DFT results

formula & space group & functional & S-wave velocity of the polycrystalline material [km/s] & Θ$_{D}$ (elastic) [K] \\
\hline
monoclinic ordered CdI$_{1.5}$Cl$_{1.5}$ & C2, No. 5 & HSE & 0.668 & 60.87 \\
orthorhombic Al$_{2}$PtRh & Cmmm, No. 65 & HSE & 2.894 & 402.5 \\
monoclinic Ba$_{2}$SiSe$_{5}$ & Cm, No. 8 & r²SCAN & 1.427 & 151.9 \\
monoclinic Al$_{3}$ScGeO$_{8}$ & Cm, No. 8 & GGA-PBEsol & 4.639 & 698.5 \\
orthorhombic Pd$_{4}$Ba$_{4}$Te$_{3}$Se & Imm2, No. 44 & SevenNet-0 (machine-learned potential) & 1.601 & 173.9 \\
tetragonal CdMgSi$_{2}$As$_{4}$ & I$\bar{4}$, No. 82 & PET-OMAD-S (machine-learned potential) & 2.469 & 287.0 \\
monoclinic LuY$_{3}$Ba$_{4}$O$_{10}$ & Cm, No. 8 & GGA-PBEsol & 2.684 & 340.8 \\
orthorhombic BiMgCa$_{2}$As & Cmc2$_{1}$, No. 36 & GGA-PBEsol & 2.369 & 260.3 \\
orthorhombic aluminium orthovanadate & Cmcm, No. 63 & GGA-PBEsol & 4.393 & 656.6 \\
tetragonal Zr$_{4}$Si$_{4}$SeS$_{3}$ & I4mm, No. 107 & GGA-PBEsol & 4.019 & 515.7 \\
monoclinic Zn$_{3}$Mg$_{3}$S$_{2}$TeSe$_{3}$ & Cm, No. 8 & PET-MAD-S 1.6 (machine-learned potential) & 2.389 & 274.9 \\
Ag2AlBTeSe3 & P1 & PET-OMAD-S (machine-learned potential) & 1.889 & 223.8 \\
YMgPt2Sb2 & P-4m2 & PET-OMAD-S (machine-learned potential) & 2.062 & 245.5 \\
orthorhombic Ag$_{2}$SiTe$_{3}$ & Cmc2$_{1}$, No. 36 & GGA-PBEsol & 1.625 & 176.4 \\
monoclinic Al$_{3}$Cu$_{6}$SrBa$_{2}$ & C2/m, No. 12 & MACE-MPA-0 (machine-learned potential) & 2.240 & 261.2 \\
monoclinic LiLuCaS$_{3}$ & C2/m, No. 12 & GGA-PBEsol & 2.986 & 364.5 \\
monoclinic Al$_{3}$PAsSb & Cm, No. 8 & GGA-PBEsol & 3.221 & 370.3 \\
monoclinic Zn$_{2}$SrBa$_{3}$P$_{2}$Sb$_{2}$ & Pm, No. 6 & HSE & 1.890 & 194.7 \\
orthorhombic Ti$_{2}$BC & Amm2, No. 38 & HSE & 6.751 & 1037 \\
orthorhombic WMo$_{2}$N$_{6}$ & C222, No. 21 & GGA-PBEsol & 2.253 & 277.0 \\
monoclinic TiZrN$_{2}$O & C2/m, No. 12 & GGA-PBEsol & 4.392 & 637.1 \\
LaYSc2Sb2 & Imma & SevenNet-l3i5 (machine-learned potential) & 2.103 & 232.9 \\
Ta3NbRu6 & Amm2 & PET-OMat-S (machine-learned potential) & 2.378 & 316.6 \\
tetragonal SnGaAlMgAs$_{4}$ & I$\bar{4}$, No. 82 & PBE0 & 2.753 & 311.6 \\